First-principles data

F-43m AlSb(110) on Fm-3m SrO(100)
functional: r²SCAN+rVV10 with HSE06 band edges
hole barrier from the film into the substrate: 2.90 eV
electron barrier from the substrate into the film: -0.323 eV

Li$_2$CeN$_2$(0001) [P$\bar{3}$m1]/strontium yttrium oxide (100) [Pnma] stack
functional: r²SCAN+rVV10
work of interfacial separation: 1.39 J/m2
shortest distance across the interface: 1.82 Å
dipole-induced potential shift at the interface: 0.622 eV

CuAu(101) on Ti-ended titanium tin carbide (0001) (211 MAX type)
functional: r²SCAN+rVV10
work of separation (WoS): 4.03 J/m2
work of adhesion (limited to the metal's work of cohesion): 2.81 J/m2
equilibrium contact angle: 0 °
interface distance d$_{int}$: 2.32 Å

Immm RbO(011) on Cmm2 V2MoO8(010), fit 3
functional: r²SCAN+rVV10
work of interfacial separation: 0.984 J/m2
shortest distance across the interface: 2.70 Å
dipole-induced potential shift at the interface: -4.50 eV

Cu$_3$Al(100) [Pmmn]/Cs$_2$P$_3$(001) [Fmmm] stack
functional: r²SCAN+rVV10
shortest distance across the interface: 3.52 Å
dipole-induced potential shift at the interface: 3.43 eV

hafnium carbide (100) [Fm$\bar{3}$m]/barium titanate (100) [Amm2] stack
functional: r²SCAN+rVV10
shortest distance across the interface: 2.03 Å
dipole-induced potential shift at the interface: -0.114 eV

hafnium diboride (10$\bar{1}$1) [P6/mmm]/calcium oxide (100) [Fm$\bar{3}$m] stack
functional: r²SCAN+rVV10
shortest distance across the interface: 2.12 Å
dipole-induced potential shift at the interface: 2.54 eV

aluminum(111) [Fm$\bar{3}$m]/NiMnSb(111) [F$\bar{4}$3m] stack, lattice match 2
functional: r²SCAN+rVV10
work of interfacial separation: 2.49 J/m2
shortest distance across the interface: 2.48 Å
contact potential difference Φ(film) − Φ(substrate): 0.275 eV

strontium selenide (100) [Fm$\bar{3}$m]/zinc orthostannate (001) [Imma] [spinel (100)] stack
functional: r²SCAN+rVV10
work of interfacial separation: 1.17 J/m2
shortest distance across the interface: 2.39 Å
dipole-induced potential shift at the interface: -0.0260 eV

AgCu$_2$PS$_4$(110) [Pmn2$_1$]/RbTbS$_2$(10$\bar{1}$1) [R$\bar{3}$m] heterostructure
functional: r²SCAN+rVV10 with HSE06 band edges
remark: 4f levels left out
hole barrier from the film into the substrate: 0.255 eV
electron barrier from the substrate into the film: -0.377 eV

tantalum disulfide (0001) [P6$_3$/mmc]/RbPrSe$_2$(0001) [R$\bar{3}$m] stack
functional: r²SCAN+rVV10
shortest distance across the interface: 3.24 Å
dipole-induced potential shift at the interface: 3.90 eV

rhodium(100) [Fm$\bar{3}$m]/yttrium antimonide (100) [Fm$\bar{3}$m] stack
functional: r²SCAN+rVV10
work of interfacial separation: 3.16 J/m2
shortest distance across the interface: 2.56 Å
contact potential difference Φ(film) − Φ(substrate): 1.08 eV